crystal, symmetry, system, theory, remark, result
NbN, P6̄2m, "Mo_Nb center (3-fold site), substitution level 1/18", OFR2, -, electronic density of states near the Fermi level (within about 0.4 eV) 0.210 states/eV per atom
Hf2Ge, P-62m, "neutral Hf vacancy (11-fold site), 27-atom cell", HSE12s, -, electronic density of states near the Fermi level (within about 0.4 eV) 0.527 states/eV per atom
MnFe2Pd2Ni7, P-4m2, "Co substituting for Pd, 1 in 8", r2SCAN+rVV10, -, electronic density of states near the Fermi level (within about 0.4 eV) 0.533 states/eV per atom; degree of spin polarisation around EF -47.26 %; net spin magnetic moment per cell 65.12 Bohr magnetons; max. atomic spin moment ms 3.876 Bohr magnetons
HfZrO, P2/m, -, DFT (r2SCAN), -, electronic density of states near the Fermi level (within about 0.4 eV) 0.267 states/eV per atom
Pt₂Au₁₃, P1̄, -, optPBE-vdW, -, electronic density of states near the Fermi level (within about 0.4 eV) 0.315 states/eV per atom
La₂Pd₄Al₃Si, P4̄m2, "Va_Pd[0] center (site 1 of 3), 30-atom simulation cell", hybrid DFT (HSE06), -, electronic density of states near the Fermi level (within about 0.4 eV) 0.463 states/eV per atom
Nb₁₄VPt, P4/mmm, "Mo_Nb center (site 1 of 5), substitution level 1/28", DFT-PBEsol, -, electronic density of states near the Fermi level (within about 0.4 eV) 1.030 states/eV per atom
Pd₂CuSn, P4/mmm, "Pb_Sn center, substitution level 1/8", DFT-PBEsol, -, electronic density of states near the Fermi level (within about 0.4 eV) 0.412 states/eV per atom
Pt2Ni2Cu2Al9, P-3m1, "Sn substituting for Al (next to 6 Ni), 1 in 27", GAM, -, electronic density of states near the Fermi level (within about 0.4 eV) 0.241 states/eV per atom
Zr₄AuIn₃, P4/mmm, -, rev-vdW-DF2, -, electronic density of states near the Fermi level (within about 0.4 eV) 0.678 states/eV per atom
Co₃Si, P6₃/mmc, -, MS-B86bl, -, electronic density of states near the Fermi level (within about 0.4 eV) 0.909 states/eV per atom
Ti₂InN, P6₃/mmc, "Pt_Ti center, substitution level 1/16", DFT-PBEsol, -, electronic density of states near the Fermi level (within about 0.4 eV) 0.484 states/eV per atom
Ti₃Mo₂Pt, P4/mmm, "Va_Ti[0] center (next to 4 Mo, 4 Pt and 6 Ti), 24-atom simulation cell", DFT (r2SCAN), -, electronic density of states near the Fermi level (within about 0.4 eV) 1.016 states/eV per atom
FeCo₃, R3̄m, "Va_Fe[0] center, 36-atom simulation cell", DFT (r2SCAN), -, electronic density of states near the Fermi level (within about 0.4 eV) 0.725 states/eV per atom; degree of spin polarisation around EF -63.03 %; max. atomic spin moment ms 2.911 Bohr magnetons
Ba₂LaHfO₆, C2/m, -, HISS, -, electronic density of states near the Fermi level (within about 0.4 eV) 0.773 states/eV per atom
corundum-type Ti2O3, R-3c, "Au substituting for Ti, 6.25% Au", BEEF-vdW, "doubtful: the average over energy may be far from the value at the Fermi level itself, and can even change the other way", electronic density of states near the Fermi level (within about 0.4 eV) 0.531 states/eV per atom
Ti2Te, I4/mmm, "Zr substituting for Ti, 1 in 18", DFT-PBEsol, -, electronic density of states near the Fermi level (within about 0.4 eV) 0.889 states/eV per atom
Y₈SbTe₄Se₃, R3̄m, "Cᵢ[0] center, 32-atom simulation cell", DFT-PBEsol, -, electronic density of states near the Fermi level (within about 0.4 eV) 0.420 states/eV per atom
ZrFe₄Au, F4̄3m, -, BLYP, -, electronic density of states near the Fermi level (within about 0.4 eV) 0.947 states/eV per atom; degree of spin polarisation around EF -40.75 %; max. atomic spin moment ms 2.094 Bohr magnetons
MoP, P3m1, "Fe_Mo center, substitution level 1/18", r2SCAN+rVV10, -, electronic density of states near the Fermi level (within about 0.4 eV) 0.382 states/eV per atom; degree of spin polarisation around EF -3.57 %; net spin magnetic moment per cell 1.799 Bohr magnetons; max. atomic spin moment ms 2.305 Bohr magnetons
L12-ordered Au₃Cu, -, "Ta_Au center, substitution level 1/24", N12, -, electronic density of states near the Fermi level (within about 0.4 eV) 0.376 states/eV per atom
La4AgGa, P4/mcc, "Hf substituting for La, 1 in 16", optB88-vdW, -, electronic density of states near the Fermi level (within about 0.4 eV) 1.329 states/eV per atom
TaAu₄, C2/m, "Au_Ta[0] center, 30-atom simulation cell", hybrid DFT (HSE06), -, electronic density of states near the Fermi level (within about 0.4 eV) 0.384 states/eV per atom
YGa₄Al, Pmma, "Ni_Al center, substitution level 1/4", HISS, -, electronic density of states near the Fermi level (within about 0.4 eV) 0.311 states/eV per atom